Computed values

We ran DFT (r2SCAN) on Cu$_{5}$SnGe (P4/mmm) and found that its resistivity times mean free path along worst axis is 13.0 ×10⁻¹⁶ Ω m².
We ran DFT (r2SCAN) on RuCuZnAl (Pmmm) and found that its resistivity times mean free path along worst axis is 15.5 ×10⁻¹⁶ Ω m².
When LiTa$_{4}$O$_{8}$ (Cm) is calculated with DFT (r2SCAN), the resistivity times mean free path along worst axis is 202 ×10⁻¹⁶ Ω m².
We ran DFT (r2SCAN) on ScRuRhAl (Pmmm) and found that its resistivity times mean free path along worst axis is 12.9 ×10⁻¹⁶ Ω m².
When TaSe$_{3}$ (Pmmn) is calculated with r2SCAN+rVV10, the resistivity times mean free path along worst axis is 320 ×10⁻¹⁶ Ω m².
When La$_{8}$O$_{3}$N$_{4}$ (C2/m) is calculated with DFT (r2SCAN), the resistivity times mean free path along worst axis is 25.8 ×10⁻¹⁶ Ω m² and the spin polarisation of current is -23 %.
We ran DFT (r2SCAN) on Ti$_{3}$Al (Pmmn) and found that its resistivity times mean free path along worst axis is 31.8 ×10⁻¹⁶ Ω m².
We ran DFT (r2SCAN) on Y$_{2}$AuAs (Cmcm) and found that its resistivity times mean free path along worst axis is 149 ×10⁻¹⁶ Ω m².